| compound | system | method | remark | electron affinity χ [eV] |
|---|---|---|---|---|
| ordered HfNI₀.₅Br₀.₅ | sheet, two layers, parallel, I over Br | PBE+D3(BJ) | doubtful | 4.7 |
| InS | sheet, two layers, turned 180°, S over a hollow | r2SCAN+D3(BJ) | - | 4.6 |